Simulation summary

bare α-quartz SiO₂(0001) surface, its dangling bonds closed by Si–O–Si bridges, with HCl added (7.0 per nm²), recoil ejection of H from the surface, kick along the outward normal to the H atom and not to its ligands, which has 1 H-Cl bond to the surface or its ligands and lies 0.05 Å below the highest atom, 1.44 nm² cell at 0 K by r²SCAN molecular dynamics (remark: not checked against measurements) => est. post-escape outward K.E. of H (recoil energy 6.211 eV) 0.23 eV, est. post-escape outward K.E. of H (recoil energy 6.685 eV) 0.85 eV
4H-SiC(0001), with one OH on each top Si atom, recoil ejection of H from the surface, outermost H atom with 1 H-O bond to the surface, recoil along the outward surface normal, 0.98 nm² cell, 0 K by r²SCAN molecular dynamics (remark: not checked against measurements) => est. post-escape outward K.E. of H (recoil energy 6.218 eV) 0.18 eV, est. post-escape outward K.E. of H (recoil energy 7.769 eV) 1.96 eV